Within optB86b-vdW, NH4OF5 [C2, #5] is found to have a net moment of 0.00 μB/atom.
Within r2SCAN, HfTiSi4 [Amm2, #38] is found to have a net moment of 0.00 μB/atom.
Within r2SCAN, Cs2RbYF6 [Fm-3m, #225] is found to have a net moment of 0.00 μB/atom.
Within r2SCAN+rVV10, Pd2Hg [Cmmm, #65] is found to have a net moment of 0.00 μB/atom.
CsLiTeO3 [R3m, #160] was studied in r2SCAN+rVV10, where its net moment equals 0.00 μB/atom.
Within r2SCAN, BaCaP2 [R-3m, #166] is found to have a net moment of 0.00 μB/atom.
layered LiFeO2 was studied in r2SCAN+U, where its net moment equals 0.00 μB/atom.
CaYB4C4 [P4/m, #83] was studied in PBEsol, where its net moment equals 0.00 μB/atom.
Na5CuO2S [P4/mmm, #123] was studied in r2SCAN, where its net moment equals 0.00 μB/atom.
LuY3C4Cl4 [Cm, #8] was studied in r2SCAN+rVV10, where its net moment equals 0.00 μB/atom.
Within r2SCAN, PbY2O2 [I4/mmm] is found to have a net moment of 0.00 μB/atom.
Within r2SCAN+rVV10, Sc2Ta4O2Se11 [C2/m, #12] is found to have a net moment of 0.00 μB/atom.
PdCuZn [Cmcm, #63] was studied in r2SCAN, where its net moment equals 0.00 μB/atom.
Rb2AgPdCl5 [P4/mmm, #123] was studied in HSE06, where its net moment equals 0.00 μB/atom.
Within r2SCAN, SrIrP [P213, #198] is found to have a net moment of 0.00 μB/atom.
SrB2H6 [R-3, #148] was studied in r2SCAN, where its net moment equals 0.00 μB/atom.